Simulation summary

r²SCAN+rVV10 predicts that KHgSbTe3 (space group Cmc21) has a 3p orbital population per K atom (occupied states) of 6.0, a K 3p-band center vs. VBM (occupied states) of -14.42 eV, a 5d orbital population per Hg atom (occupied states) of 10, a Hg 5d-band center vs. VBM (occupied states) of -7.17 eV, a 5s orbital population per Sb atom (occupied states) of 1.9 and a Sb 5s-band center vs. VBM (occupied states) of -8.82 eV.
r2SCAN gives LaYCo$_4$P$_4$ (space group P4/mmm) a formation energy per atom of -1.02 eV per atom.